anhydrite-type sodium perchlorate was studied in diffusion Monte Carlo on cohesion (with LDA's fixed nodes, against r²SCAN), where its correction by diffusion Monte Carlo to the cohesive energy equals -0.15 eV per atom.